Calculated properties

Crystal  System  Functional  Remark  log10(net TOF / s⁻¹) at 150 °C, without competing reactions  log10(net TOF / s⁻¹) at 250 °C, without competing reactions  log10(net TOF / s⁻¹) at 350 °C, without competing reactions
bare copper(111)  reaction [C8H17O3P]H* + HfCp(NMe2)3 → [C8H17O3P]Hf(C5H5)(NMe2)2* + HNMe2 (HfCp(NMe2)3 = (cyclopentadienyl)tris(dimethylamido)hafnium) at a full inhibitor layer of octylphosphonic acid (bound by OctPO3H2 → PC8H18O3* + ½ H2; 5.4 per nm²), supercell area 1.48 nm², p_gas = 10 Pa  transition-state theory on r2SCAN+rVV10  not checked against measurements; from a constrained structure, not a true saddle; the final products' energy is unknown; with estimated vibrations  -122.7  -99.8  -84.1
Ru(0001) with a (2×2) overlayer of 0.25 ML O in hcp hollow sites  reaction [C2H6N]* + Ru(EtCp)2 → EtCp* + [C2H6N]Ru(EtCp) (Ru(EtCp)2 = bis(ethylcyclopentadienyl)ruthenium) at a full inhibitor layer of (dimethylamino)trimethylsilane (bound by SiMe3(NMe2) → SiC3H9* + C2H6N*; 1.1 per nm²), supercell area 1.76 nm², p_gas = 10 Pa  transition-state theory on rev-vdW-DF2//r2SCAN+rVV10  not checked against measurements; a lower path may exist; a structure isn't fully relaxed; from a constrained structure, not a true saddle; with estimated vibrations  -31.1  -24.7  -20.6